Simulation summary

TASK gives H interstitial near the interface of coherent Si0.5Ge0.5 on Si(001) (1.4 Å into Si0.5Ge0.5 from interface 1, bonded to 1 Ge + 1 Si at charge +1 and to 1 Si at charge -1) (remark: one site in one model; shallow levels aren't counted; its depth differs with its charge) a stable defect charge at E_F − E_V = 0, with E_V that of Si0.5Ge0.5 of 1 e and a most stable defect charge when the Fermi energy is at the bottom of the Si0.5Ge0.5 conduction band of -1 e.
PBEsol + defect scattering theory gives copper on the nickel site in Ni2Al3 [P-3m1] (remark: not checked against measurements) a Tr(Δρ_0)/(3c) (c → 0) of 1.06 μΩ cm per at.%.
B3LYP-D4/C-PCM gives the first transition state in the aqueous cleavage of the Si-N bond of Si(NH2)3-N(SiH3)2 (a cluster model of silicon nitride) by acid hydrolysis with H3O⁺ (3 further explicit waters, etchant at 1 mol/L, associative path; at this point: Si-O forms) a Si–N(leaving group) distance of 1.718 Å, a modulus of the imaginary frequency ω_i of 49 cm⁻¹, an interatomic distance r(Si-O) for the developing bond of 2.684 Å and a ∠(forming bond, bond to LG) of 85 °.
ωB97M-V//ωB97X-D3(BJ) gives the gas-phase dissociation AsHPh⁻ → AsPh + H⁻ (remark: not checked against measurements) a dissociation energy at 0 K of 3.50 eV.
optB88-vdW//rev-vdW-DF2 gives HiPr-amd adsorbed on Ni-terminated δ-Ni2Si(100) (axes b < a < c) (HiPr-amd: N,N'-diisopropylacetamidine) (remark: the same calculation in rev-vdW-DF2 missed its lab check on binding energies) a Gibbs free energy change on adsorption (harmonic) at 200 °C and 10 Pa of -0.50 eV, a Gibbs free energy change on adsorption (harmonic) at 300 °C and 10 Pa of -0.18 eV and a Gibbs free energy change on adsorption (harmonic) at 400 °C and 10 Pa of 0.13 eV.
transition-state theory on ωB97M-V//r²SCAN+rVV10 gives the reaction Ru(CO)3(tmm·H)* + H2 → RuH(CO)3(tmm·H)* + H* (with that H on an atom that held the fragment, and then RuC7H8O3 leaves to the gas) on a-TiO2 (4.1 OH/nm²) after the reaction O-H* + Ru(tmm)(CO)3 → O-Ru(CO)3(tmm·H)* (1.46 nm² supercell, gas pressure 10 Pa) (remark: not checked against measurements; a lower path may exist; an upper limit; one patch of a glass that a learned potential made) a base-10 logarithm of the per-site net rate in s⁻¹ at 150 °C, assuming no competing reactions of -10.0, a base-10 logarithm of the per-site net rate in s⁻¹ at 250 °C, assuming no competing reactions of -7.5, a base-10 logarithm of the per-site net rate in s⁻¹ at 350 °C, assuming no competing reactions of -5.7 and a base-10 logarithm of the per-site net rate in s⁻¹ at 450 °C, assuming no competing reactions of -4.5.
DFT (r2SCAN) gives molybdenum on the titanium site in TiSi2 [Fddd] (chemical potentials bounded by the elemental phases or spontaneous vacancy formation, competing compounds not considered) (remark: not checked against measurements) an E_sol(Mo), Ti-rich, μ_Mo = E_bulk(Mo) of 0.13 eV and an E_sol(Mo), Si-rich, μ_Mo = E_bulk(Mo) of -1.46 eV.
DFT-PBEsol predicts that randomly placed S atoms on C sites in WC [P-6m2] (11.8 per 100 lattice sites, or 24% of the C sites) has a minimum interatomic distance r_min for S-S pairs of 2.78 Å, a shortest S–C distance of 2.81 Å, a shortest S–W distance of 2.25 Å, a minimum interatomic distance r_min for C-C pairs of 2.82 Å, a shortest C–W distance of 2.10 Å and a minimum interatomic distance r_min for W-W pairs of 2.70 Å.
ωB97X-D3(BJ) gives the AlH(CH3)2 + N2H4 → AlH(NH2NH)(CH3) + CH4 protolysis transition state in the gas phase (singlet PES) a modulus of the imaginary frequency ω‡ of 1495 cm⁻¹, an Al···H separation in the additional bonding contact between the reactants of 1.79 Å, a Mayer bond order (MBO) of the additional Al–H bond linking the reactants of 0.18 and a sum of Hirshfeld charges on the atoms of the first reactant of -0.02 e.
HSE06-D3(BJ)//r²SCAN+rVV10 gives the etch step (*Ge)2GeF2 + HF(g) → (*Ge)GeF3 + *GeH (HF breaking the Ge-Ge back bond; once the site has reacted with 1 HF) on H-terminated Ge(100)-(2×1) (one H per dimer atom) (A_cell = 1.28 nm²) (remark: r2SCAN+rVV10 missed its lab check on barriers) an activation barrier relative to the adsorbed reactants of 2.03 eV, a relative TS energy (separated reactants = 0) of 1.62 eV and an activation energy of the reverse reaction of 1.57 eV.
optB88-vdW//r²SCAN+rVV10 predicts that tricarbonyl(2,3-dimethylbutadiene)ruthenium adsorbed on a full inhibitor layer of (dimethylamino)trimethylsilane (bound by SiMe3(NMe2) + H* → SiC3H9* + C2H7N; 2.8 per nm²), less one molecule per cell, on OH-terminated amorphous SiO2 (4.1 OH nm⁻²) (in-plane cell area 1.45 nm²) (remark: not checked against measurements; one patch of a glass that a learned potential made; the slab has a lower form) has an energy of molecular adsorption, with negative values meaning bound of -0.86 eV.
transition-state theory on optB88-vdW//r²SCAN+rVV10 gives HfCl4 adsorbed on a full inhibitor layer of 3-hexyne (bound by hexyne → C6H9* + ½ H2; 3.4 per nm²) on pristine W(110) (1.48 nm² supercell, gas pressure 10 Pa) (remark: not checked against measurements; with estimated vibrations) a log10 of the fractional coverage of physisorbed or chemisorbed intact molecules in equilibrium with the gas at 250 °C, not counting reactions of -7.9.